Computed values

compound; space group; theory; result
CuMnCl₆; C2/m; r2SCAN+U+rVV10; "nearest-neighbour Mn–Cl distance 2.27 angstrom; nearest-neighbour Cu–Cl distance 2.30 angstrom"
Ra₂AgO₃; Immm; r2SCAN meta-GGA; "Ag-4d N(EF) per eV per Ag atom 0.20; Ra-6d N(EF) per eV per Ra atom 0.009; O-2p N(EF) per eV per O atom 0.12"
MgSnTeO₆; P3̄1c; r2SCAN shifted to the HSE06 gap; "photon energy at which the direct absorption coefficient reaches 1 μm⁻¹ 4.33 eV; computed onset–gap separation (E_onset − E_gap) 0.22 eV; photon energy at which the direct absorption coefficient reaches 10 μm⁻¹ 5.62 eV; α_dir(589 nm) 0.00 per μm; ideal solar cell efficiency for a 0.5 μm thick absorber with direct absorption only 0.0 %"
ErTaO4; C2/c; r2SCAN meta-GGA; E(VB) − E(VB−1) 0.21 eV
C7H8N2O4S; P-1; r2SCAN+rVV10; "elastic stiffness constant C44 4.8 GPa; elastic stiffness constant C55 9.3 GPa; elastic stiffness constant C66 6.8 GPa; elastic stiffness constant C14 -1.5 GPa; elastic stiffness constant C15 -1.6 GPa; elastic stiffness constant C16 -2.2 GPa"
SrRu₂C₂; Fddd; r2SCAN meta-GGA; "Vzz at the Sr nucleus 3.51 ×10²¹ V/m²; quadrupole asymmetry parameter for strontium 0.28; magnitude of CQ(Sr) 25.9 MHz; maximum strontium nuclear quadrupole resonance (NQR) frequency 4.28 MHz; Vzz at the Ru nucleus 5.67 ×10²¹ V/m²; quadrupole asymmetry parameter for ruthenium 0.53"
Ca2MnTaO6; P-1; r2SCAN+U shifted to the HSE06 gap; "refractive index n at 43° from [100] (λ = 589 nm) 2.06; refractive index at 589 nm in a direction 44° from the b axis 2.16; RI at 589 nm (16° from the c axis) 2.18"
Ba₂NiIr₃O₁₂; C2/m; r2SCAN+U; "number of electrons in occupied 2p states per O atom 4.9; EF-referenced center of mass of the occupied O 2p partial DOS -3.72 eV"